[ωB97M-V//r2SCAN+rVV10] clean surface of amorphous Al2O3, reaction AlCl3(py)* + pyridine(g) → AlCl3(py)2* (py = pyridine) at a top Al atom (originally bonded to 3 O), in-plane supercell area: 1.11 nm2 (remark: not checked against measurements; a state may be metastable; crowded by its periodic images; one patch of a glass that a learned potential made): ligand uptake energy (negative = exothermic) = -0.66 eV